Task: estimate the r²SCAN result for Cu at the Σ7 (321) symmetric tilt boundary with a [$\bar{1}$11] tilt axis in fcc iridium (replacing Ir, 1.21 solute atoms per nm²).
Answer: shortest copper-iridium distance 2.71 Å, q$_{Bader}$(Cu solute) 0.39 e and expansion normal to the boundary relative to the clean boundary -0.02 Å